tetragonal GeLa5Se4 [I4/m] / r²SCAN+rVV10 / resistivity–mean free path product along the worst axis 20.6 ×10⁻¹⁶ Ω m²